First-principles data

1. USb2S6 in C2/m: r²SCAN+rVV10 calculated SOC-corrected minimum direct gap 0.48 eV
2. rhombohedral K2PbSnBr6 in R3: r²SCAN+rVV10 calculated SOC-corrected minimum direct gap 1.55 eV
3. RbKTe in F-43m: r²SCAN+rVV10 calculated SOC-corrected minimum direct gap 2.31 eV
4. monoclinic RbScGeTe3 in P2_1/m: r²SCAN+rVV10 calculated SOC-corrected minimum direct gap 0.77 eV
5. rhombohedral RbLuPo2 in R-3m: r²SCAN+rVV10 calculated SOC-corrected minimum direct gap 1.04 eV
6. Ac3O4Br in Cmcm: DFT-r2SCAN calculated SOC-corrected minimum direct gap 3.33 eV
7. NaTl2SnCl5 in Cmc21: r²SCAN+rVV10 calculated SOC-corrected minimum direct gap 2.69 eV
8. rhombohedral Au3SbS3 in R3c: DFT-r2SCAN calculated SOC-corrected minimum direct gap 1.63 eV
9. monoclinic NaBaUN3 in C2/c: DFT-r2SCAN calculated SOC-corrected minimum direct gap 1.04 eV
10. monoclinic KHIBr in Pm: r²SCAN+rVV10 calculated SOC-corrected minimum direct gap 4.13 eV
11. monoclinic Tl2PbIn2Br6 in C2/m: r²SCAN+rVV10 calculated SOC-corrected minimum direct gap 1.88 eV
12. rhombohedral TlH3F4 in R-3c: DFT-r2SCAN calculated SOC-corrected minimum direct gap 5.63 eV
13. cubic LiZrIrPb in F-43m: DFT-r2SCAN calculated SOC-corrected minimum direct gap 1.83 eV
14. PbAc2Si2S8 in Cc: r²SCAN+rVV10 calculated SOC-corrected minimum direct gap 2.65 eV
15. cubic K2LaIO6 in Fm-3m: DFT-r2SCAN calculated SOC-corrected minimum direct gap 3.26 eV
16. Cs2KMg2I7 in I4/mmm: r²SCAN+rVV10 calculated SOC-corrected minimum direct gap 2.57 eV
17. tetragonal AcAgOSe in P4/nmm: DFT-r2SCAN calculated SOC-corrected minimum direct gap 1.35 eV
18. TlHg3As2Cl3 in Pbcm: r²SCAN+rVV10 calculated SOC-corrected minimum direct gap 1.63 eV
19. tetragonal Ac2ZrN2S2 in I4/mmm: DFT-r2SCAN calculated SOC-corrected minimum direct gap 1.22 eV
20. rhombohedral Cs3Sc3SnS8 in R-3m: r²SCAN+rVV10 calculated SOC-corrected minimum direct gap 0.78 eV
21. monoclinic C14H14IMnO6 in P2_1: r²SCAN+rVV10 calculated SOC-corrected minimum direct gap 3.71 eV
22. rhombohedral K3Bi3SnTe8 in R-3m: r²SCAN+rVV10 calculated SOC-corrected minimum direct gap 0.37 eV
23. BaAu2Se2 in I41/amd: r²SCAN+rVV10 calculated SOC-corrected minimum direct gap 1.54 eV
24. orthorhombic TiSnS3 in Pnma: r²SCAN+rVV10 calculated SOC-corrected minimum direct gap 0.42 eV